formula	space group	theory	size of the largest magnetic moment inside any vanadium atomic sphere [μ_B]
MgV2Cl6	C2/m	HSE06	2.49